Computed values

We ran ωB97M-V/SMD//B3LYP-D4 on the aqueous cleavage of the B-O bond of B(OH)2-OPO(OH)2 (a cluster model of borophosphosilicate glass) by F⁻ (associative pathway, 3 additional explicit waters, etchant concentration 1 mol/L) (remark: this method missed its lab check) and found that its electronic part (gas phase) of the Gibbs activation barrier at 25 °C is 69.2 kJ mol⁻¹, its continuum solvation contribution to the Gibbs energy of activation at 25 °C is -31.5 kJ mol⁻¹, its ZPE part of the Gibbs barrier (25 °C) is -2.7 kJ mol⁻¹, its thermal enthalpy term ΔH‡_therm of the Gibbs energy of activation at 25 °C is 1.3 kJ mol⁻¹ and its entropy term (-TΔS) of the free energy barrier at 25 °C is -3.5 kJ mol⁻¹.

When the aqueous cleavage of the Si-O bond of SiH(OH)2-OSiH3 (a cluster model of hydrogen silsesquioxane) by acid hydrolysis with H3O⁺ (3 further explicit waters, etchant at 1 mol/L, associative path) is calculated with ωB97M-V/SMD//B3LYP-D4 (remark: this method missed its lab check; probably too high, as the hydronium must stay beside the bond), the electronic part (gas phase) of the Gibbs activation barrier at 25 °C is -2.3 kJ mol⁻¹, the continuum solvation contribution to the Gibbs energy of activation at 25 °C is 17.8 kJ mol⁻¹, the ZPE part of the Gibbs barrier (25 °C) is 9.3 kJ mol⁻¹, the thermal enthalpy term ΔH‡_therm of the Gibbs energy of activation at 25 °C is -5.7 kJ mol⁻¹ and the entropy term (-TΔS) of the free energy barrier at 25 °C is 64.9 kJ mol⁻¹.

We ran ωB97M-V/SMD//B3LYP-D4 on the breaking of the Si-N bond in a cluster model of SiBN, Si(OH)3-NHBH2, on reaction with HF in the aqueous phase (associative pathway, 3 additional explicit waters, etchant concentration 1 mol/L) (remark: this method missed its lab check; ωB97M-V's Si-N barriers are far below those from measured etch rates) and found that its electronic part (gas phase) of the Gibbs activation barrier at 25 °C is 3.5 kJ mol⁻¹, its continuum solvation contribution to the Gibbs energy of activation at 25 °C is 7.2 kJ mol⁻¹, its ZPE part of the Gibbs barrier (25 °C) is 8.6 kJ mol⁻¹, its thermal enthalpy term ΔH‡_therm of the Gibbs energy of activation at 25 °C is -3.8 kJ mol⁻¹ and its entropy term (-TΔS) of the free energy barrier at 25 °C is 57.9 kJ mol⁻¹.

We ran ωB97M-V/SMD//B3LYP-D4 on hydrolytic cleavage of the silicon–oxygen bond of the SiO2 model compound Si(OH)2F-OSiH3 by H3O⁺ in aqueous acid (no further explicit waters, etchant at 1 mol/L, associative path) (remark: this method missed its lab check; with so few waters the separated reactants lie too high, so the etchant seems too reactive) and found that its electronic part (gas phase) of the Gibbs activation barrier at 25 °C is -80.4 kJ mol⁻¹, its continuum solvation contribution to the Gibbs energy of activation at 25 °C is 125.7 kJ mol⁻¹, its ZPE part of the Gibbs barrier (25 °C) is 1.9 kJ mol⁻¹, its thermal enthalpy term ΔH‡_therm of the Gibbs energy of activation at 25 °C is -1.2 kJ mol⁻¹ and its entropy term (-TΔS) of the free energy barrier at 25 °C is 36.9 kJ mol⁻¹.

When the aqueous cleavage of the Si-O bond of SiF3-OSi(CH3)3 (a cluster model of a silylated oxide or low-k film) by HF with H3O⁺ (with 3 extra water molecules treated explicitly, 1 mol L⁻¹ preassembled etchant, via an associative pathway) is calculated with ωB97M-V/SMD//B3LYP-D4 (remark: this method missed its lab check), the electronic part (gas phase) of the Gibbs activation barrier at 25 °C is 24.6 kJ mol⁻¹, the continuum solvation contribution to the Gibbs energy of activation at 25 °C is -47.5 kJ mol⁻¹, the ZPE part of the Gibbs barrier (25 °C) is 17.2 kJ mol⁻¹, the thermal enthalpy term ΔH‡_therm of the Gibbs energy of activation at 25 °C is -1.2 kJ mol⁻¹ and the entropy term (-TΔS) of the free energy barrier at 25 °C is 60.7 kJ mol⁻¹.

When aqueous-phase OH⁻ attack cleaving the Si–O linkage of a Si(OH)3-OAs(OH)2 cluster representing arsenic-doped oxide (associative pathway, 3 additional explicit waters, etchant concentration 1 mol/L) is calculated with ωB97M-V/SMD//B3LYP-D4 (remark: this method missed its lab check), the electronic part (gas phase) of the Gibbs activation barrier at 25 °C is 28.8 kJ mol⁻¹, the continuum solvation contribution to the Gibbs energy of activation at 25 °C is 12.0 kJ mol⁻¹, the ZPE part of the Gibbs barrier (25 °C) is -4.3 kJ mol⁻¹, the thermal enthalpy term ΔH‡_therm of the Gibbs energy of activation at 25 °C is -3.5 kJ mol⁻¹ and the entropy term (-TΔS) of the free energy barrier at 25 °C is 7.7 kJ mol⁻¹.

When H3O⁺-assisted cleavage of the W–O bond by HF in water for the WO2(OH)-OWO2OH cluster model of WO3 (microsolvated by 3 additional H2O, c(preassociated etchant) = 1 mol/L, entering ligand first adds to the metal center) is calculated with ωB97M-V/SMD//B3LYP-D4 (remark: this method missed its lab check; the metal has fewer neighbors than in many solids, so may react far more easily than its film; the metal may hold too few waters; ωB97M-V's barriers on metals are below measured ones; forms with a further bridge, which can be much lower, were left out), the electronic part (gas phase) of the Gibbs activation barrier at 25 °C is 4.8 kJ mol⁻¹, the continuum solvation contribution to the Gibbs energy of activation at 25 °C is 48.0 kJ mol⁻¹, the ZPE part of the Gibbs barrier (25 °C) is -2.9 kJ mol⁻¹, the thermal enthalpy term ΔH‡_therm of the Gibbs energy of activation at 25 °C is -0.7 kJ mol⁻¹ and the entropy term (-TΔS) of the free energy barrier at 25 °C is -0.2 kJ mol⁻¹.

We ran ωB97M-V/SMD//B3LYP-D4 on the aqueous cleavage of the Hf-O bond of Hf(OH)3-OZr(OH)3 (a cluster model of doped or mixed HfO2) by OH⁻ (1 M etchant, +3 explicit H2O, hydrolytic cleavage) (remark: this method missed its lab check; the metal has fewer neighbors than in many solids, so may react far more easily than its film; the metal may hold too few waters; ωB97M-V's barriers on metals are below measured ones; forms with a further bridge, which can be much lower, were left out) and found that its electronic part (gas phase) of the Gibbs activation barrier at 25 °C is 39.8 kJ mol⁻¹, its continuum solvation contribution to the Gibbs energy of activation at 25 °C is 12.4 kJ mol⁻¹, its ZPE part of the Gibbs barrier (25 °C) is -0.9 kJ mol⁻¹, its thermal enthalpy term ΔH‡_therm of the Gibbs energy of activation at 25 °C is -2.5 kJ mol⁻¹ and its entropy term (-TΔS) of the free energy barrier at 25 °C is 4.3 kJ mol⁻¹.

We ran ωB97M-V/SMD//B3LYP-D4 on Si-N bond breaking by H2O (aqueous, Si3N4 cluster model Si(OH)3-NHSiF3) (model with 3 extra explicit waters, reacting associatively in pure water) (remark: this method missed its lab check; ωB97M-V's Si-N barriers are far below those from measured etch rates) and found that its electronic part (gas phase) of the Gibbs activation barrier at 25 °C is 19.7 kJ mol⁻¹, its continuum solvation contribution to the Gibbs energy of activation at 25 °C is 5.9 kJ mol⁻¹, its ZPE part of the Gibbs barrier (25 °C) is 8.4 kJ mol⁻¹, its thermal enthalpy term ΔH‡_therm of the Gibbs energy of activation at 25 °C is -6.2 kJ mol⁻¹ and its entropy term (-TΔS) of the free energy barrier at 25 °C is 59.0 kJ mol⁻¹.

We ran ωB97M-V/SMD//B3LYP-D4 on the wet-etch step in which aqueous HF2⁻ breaks the Si-O bond of the SiO2 cluster model Si(OSiH3)(OH)F-OSiH3 (associative pathway, 3 additional explicit waters, etchant concentration 1 mol/L) (remark: this method missed its lab check) and found that its electronic part (gas phase) of the Gibbs activation barrier at 25 °C is -85.2 kJ mol⁻¹, its continuum solvation contribution to the Gibbs energy of activation at 25 °C is 55.7 kJ mol⁻¹, its ZPE part of the Gibbs barrier (25 °C) is 14.1 kJ mol⁻¹, its thermal enthalpy term ΔH‡_therm of the Gibbs energy of activation at 25 °C is -2.0 kJ mol⁻¹ and its entropy term (-TΔS) of the free energy barrier at 25 °C is 59.5 kJ mol⁻¹.

When the aqueous cleavage of the Si-O bond of Si(CH3)3-OSi(OH)3 (a cluster model of a silylated oxide or low-k film) by two HF (3 further explicit waters, etchant at 1 mol/L, its parts already together, direct path with no adduct) is calculated with ωB97M-V/SMD//B3LYP-D4 (remark: this method missed its lab check), the electronic part (gas phase) of the Gibbs activation barrier at 25 °C is 72.0 kJ mol⁻¹, the continuum solvation contribution to the Gibbs energy of activation at 25 °C is -42.8 kJ mol⁻¹, the ZPE part of the Gibbs barrier (25 °C) is 3.7 kJ mol⁻¹, the thermal enthalpy term ΔH‡_therm of the Gibbs energy of activation at 25 °C is -1.5 kJ mol⁻¹ and the entropy term (-TΔS) of the free energy barrier at 25 °C is 59.4 kJ mol⁻¹.

When the breaking of the Ga-P bond in a cluster model of GaP, Ga(OH)2(H2O)-PH2, on reaction with HF in the aqueous phase (6 additional explicit H₂O, etchant at 1 mol L⁻¹, path starting with binding of the new group at the metal center) is calculated with ωB97M-V/SMD//B3LYP-D4 (remark: this method missed its lab check; the metal has fewer neighbors than in many solids, so may react far more easily than its film; the metal may hold too few waters; ωB97M-V's barriers on metals are below measured ones), the electronic part (gas phase) of the Gibbs activation barrier at 25 °C is 101.7 kJ mol⁻¹, the continuum solvation contribution to the Gibbs energy of activation at 25 °C is -21.4 kJ mol⁻¹, the ZPE part of the Gibbs barrier (25 °C) is -11.4 kJ mol⁻¹, the thermal enthalpy term ΔH‡_therm of the Gibbs energy of activation at 25 °C is -1.7 kJ mol⁻¹ and the entropy term (-TΔS) of the free energy barrier at 25 °C is 4.7 kJ mol⁻¹.

We ran ωB97M-V/SMD//B3LYP-D4 on the aqueous cleavage of the B-O bond of [B(OH)2(OOH)-OH]⁻ by H2O2 (keeping its O-O bond) (3 additional explicit water molecules, 1 M etchant, dissociative pathway) (remark: this method missed its lab check) and found that its electronic part (gas phase) of the Gibbs activation barrier at 25 °C is -129.1 kJ mol⁻¹, its continuum solvation contribution to the Gibbs energy of activation at 25 °C is 129.2 kJ mol⁻¹, its ZPE part of the Gibbs barrier (25 °C) is 8.3 kJ mol⁻¹, its thermal enthalpy term ΔH‡_therm of the Gibbs energy of activation at 25 °C is -4.3 kJ mol⁻¹ and its entropy term (-TΔS) of the free energy barrier at 25 °C is 59.3 kJ mol⁻¹.

We ran ωB97M-V/SMD//B3LYP-D4 on the aqueous cleavage of the Sn-O bond of Sn(CH3)(OH)2-OSn(OH)2CH3 (a cluster model of a tin-oxo resist) by F⁻ (3 additional explicit H₂O, etchant at 1 mol L⁻¹, path starting with binding of the new group at the metal center) (remark: this method missed its lab check; the metal has fewer neighbors than in many solids, so may react far more easily than its film; the metal may hold too few waters; ωB97M-V's barriers on metals are below measured ones; forms with a further bridge, which can be much lower, were left out) and found that its electronic part (gas phase) of the Gibbs activation barrier at 25 °C is 35.2 kJ mol⁻¹, its continuum solvation contribution to the Gibbs energy of activation at 25 °C is 6.9 kJ mol⁻¹, its ZPE part of the Gibbs barrier (25 °C) is -4.8 kJ mol⁻¹, its thermal enthalpy term ΔH‡_therm of the Gibbs energy of activation at 25 °C is -0.3 kJ mol⁻¹ and its entropy term (-TΔS) of the free energy barrier at 25 °C is -0.5 kJ mol⁻¹.

We ran ωB97M-V/SMD//B3LYP-D4 on the aqueous cleavage of the Si-N bond of Si(OSi(OH)3)(OH)2-NHSiH3 (a cluster model of nitride with silica on it) by water (model with 3 extra explicit waters, reacting associatively in pure water) (remark: this method missed its lab check; ωB97M-V's Si-N barriers are far below those from measured etch rates) and found that its electronic part (gas phase) of the Gibbs activation barrier at 25 °C is 1.4 kJ mol⁻¹, its continuum solvation contribution to the Gibbs energy of activation at 25 °C is 3.5 kJ mol⁻¹, its ZPE part of the Gibbs barrier (25 °C) is 16.8 kJ mol⁻¹, its thermal enthalpy term ΔH‡_therm of the Gibbs energy of activation at 25 °C is -5.4 kJ mol⁻¹ and its entropy term (-TΔS) of the free energy barrier at 25 °C is 58.0 kJ mol⁻¹.

We ran ωB97M-V/SMD//B3LYP-D4 on the aqueous cleavage of the Ga-N bond of Ga(OH)2(H2O)-NHGa(OH)2(H2O) (a cluster model of GaN) by oxalic acid (3 additional explicit H₂O, etchant at 1 mol L⁻¹, path starting with binding of the new group at the metal center) (remark: this method missed its lab check; rough, as its top isn't a saddle; the metal has fewer neighbors than in many solids, so may react far more easily than its film; the metal may hold too few waters; ωB97M-V's barriers on metals are below measured ones; forms with a further bridge, which can be much lower, were left out) and found that its electronic part (gas phase) of the Gibbs activation barrier at 25 °C is 43.2 kJ mol⁻¹, its continuum solvation contribution to the Gibbs energy of activation at 25 °C is 26.6 kJ mol⁻¹, its ZPE part of the Gibbs barrier (25 °C) is -8.1 kJ mol⁻¹, its thermal enthalpy term ΔH‡_therm of the Gibbs energy of activation at 25 °C is 1.6 kJ mol⁻¹ and its entropy term (-TΔS) of the free energy barrier at 25 °C is -3.5 kJ mol⁻¹.